Calculated properties

crystal & theory & remark & thermochemical threshold energy at 0 K [eV] \\
\hline
gas-phase dissociative ionization e⁻ + Hf(SiMe3)(OMe)3 → Hf(OMe)3 + SiMe3⁺ + 2 e⁻ & B2GP-PLYP-D3(BJ)//ωB97X-D3(BJ) & not checked against measurements & 9.03 \\
the gas-phase ion-pair formation e⁻ + SnOF2 → SnOF⁺ + F⁻ + e⁻ & r2SCAN-D4//ωB97X-D3(BJ) & not checked against measurements; a ground state's spin is unsure & 10.52 \\
gas-phase ion-pair formation e⁻ + GaMeEt → GaMe⁺ + C2H5⁻ + e⁻ & r2SCAN-D4//ωB97X-D3(BJ) & not checked against measurements & 9.36 \\
reaction GeF(OH)2(g) + e⁻ → GeF(OH)(g) + OH⁻(g) & CCSD(T)//ωB97X-D3(BJ) & not checked against measurements & 0.21 \\